Calculated properties

compound; space group; case; functional; n(0) (IPA); Δn(ω→0) in the IPA
monoclinic NbOBrCl; C2/c; gap: HSE06, wavelength: 496, thickness: 500; r2SCAN with independent particles and HSE06's gap, at long wavelengths; 2.24; 0.410
KAuPo; Pmma; gap: HSE06, wavelength: 589, thickness: 500; PBEsol with independent particles and HSE06's gap, at long wavelengths; 2.78; 1.035
cubic Rb2SBr6; Fm-3m; gap: HSE06, wavelength: 589, thickness: 500; r2SCAN+rVV10 with independent particles and HSE06's gap, at long wavelengths; 2.44; 0.000
monoclinic SbSeI (antimony selenoiodide); C2/m; gap: own, wavelength: 589, thickness: 500; r2SCAN+D4 with independent particles and r2SCAN+D4's gap, at long wavelengths; 3.28; 0.774
orthorhombic BiAuK2; Cmcm; gap: HSE06, wavelength: 589, thickness: 500; r2SCAN+rVV10 with independent particles and HSE06's gap, at long wavelengths; 2.96; 0.817
monoclinic N3H20Si4Cl3; P2; gap: HSE06, wavelength: 589, thickness: 500; r2SCAN+rVV10 with independent particles and HSE06's gap, at long wavelengths; 1.83; 0.229
monoclinic LiPS4; C2/m; gap: HSE06, wavelength: 589, thickness: 500; r2SCAN+rVV10 with independent particles and HSE06's gap, at long wavelengths; 2.13; 0.341
monoclinic CsAsO2 (cesium metaarsenite); Cc; gap: HSE06, wavelength: 589, thickness: 500; r2SCAN+rVV10 with independent particles and HSE06's gap, at long wavelengths; 1.81; 0.064